Calculated properties

## Ba₂Sc₂O₅ in Pbam, (1 1 0) slab, terminated by O over BaSc, from the bulk band edges
DFT-r2SCAN results
electron affinity: 1.29 eV

## MnPtF₆ in R-3, (10-11) slab, terminated by half a plane of Mn over F, from the bulk band edges
r2SCAN+U results
electron affinity: 5.70 eV

## ordered Cd₀.₇₅Zn₀.₂₅Te in I-42m, (1 1 0) slab, terminated by Te over 2 Cd, from the bulk band edges
r2SCAN+rVV10 results
electron affinity: 4.17 eV

## Ba₃TeS₂ in P-3m1, (10-10) slab, terminated by half a plane of BaTe over BaS, from the bulk band edges
DFT-HSE06 results
electron affinity: 2.39 eV

## SrNbVO₆ in P3, (10-10) slab, terminated by half a plane of SrO₂ over Nb, from the bulk band edges
DFT-HSE06 results
electron affinity: 3.61 eV

## NiSi₆₄ in P-43m, (1 1 1) slab, terminated by Ni over 16 Si, from the bulk band edges
DFT-r2SCAN results
electron affinity: 4.57 eV

## Ca₂PtRhO₆ in C2/m, (0 1 0) slab, terminated by Ca₂PtRhO₆ over Ca₂PtRhO₆, from the bulk band edges
DFT-r2SCAN results
electron affinity: 4.28 eV

## BaCu₂SnSeS₃ in P1, (1 1 0) slab, terminated by SeS over Cu, from the bulk band edges
r2SCAN+rVV10 results
electron affinity: 4.18 eV